| Crystal | Space group | System | Functional | Remark | Result |
|---|---|---|---|---|---|
| PdAu3 | P63/mmc | - | optB86b-vdW | - | density of states within about 0.2 eV of the Fermi energy 0.322 states/eV per atom |
| ScSe2 | #12 | - | r2SCAN | - | average volume per atom 24.5 Å3/atom |
| MnNbPd14 | #123 | V(Pd)[0] defect (site 2 of 5), cell size N_atoms = 32 | r2SCAN | - | density of states within about 0.4 eV of the Fermi energy 0.958 states/eV per atom; spin polarization near the Fermi level -7.55 %; net spin magnetization integrated over the cell 10.22 μ_B; largest single-site spin moment (m_max) 4.256 μ_B |
| HfTe10Ti4 | #164 | Se(Te) defect (site 5 of 5), 1-in-30 replacement | optB88-vdW | doubtful: it includes the strain energy of another functional's geometry | energy of substitution -0.58 eV |
| RhTi3 | #63 | Ta(Ti) defect (site 1 of 2), 1-in-24 replacement | r2SCAN | - | density of states within about 0.4 eV of the Fermi energy 0.917 states/eV per atom |
| AgCuNiSn(0 1 0) slab | #40 | 4.5 Å thick film | PBEsol | - | workfunction 4.52 eV |
| BeCd4SSe4 | #160 | V(Se)[0] defect (site 3 of 4), cell size N_atoms = 40 | r2SCAN | - | maximum atomic displacement in the host lattice 0.581 angstrom |
| corundum-type divanadium trioxide(10-11) slab | - | 7.9 Å thick film | HSE06 | doubtful | ionisation energy 4.19 eV |
| CuPdSc | #63 | V(Pd)[0] defect, vs. pure elements, 36 atoms/cell | PET-OMat-S (machine-learned potential) | - | E_f 2.16 eV |
| CrI3 (chromic iodide) | - | 2D slab | r2SCAN | - | electron affinity χ 4.63 eV |
| Al3As2GaPSb | #6 | - | PBEsol | doubtful | directional harmonic mean hole mass ⟨1/m_h*⟩⁻¹ 0.345 m0 |
| BaIn6Pt4(0 0 1) slab | #121 | 5.0 Å thick film | HSE12 | - | density of states within about 0.2 eV of the Fermi energy 0.339 states/eV per atom |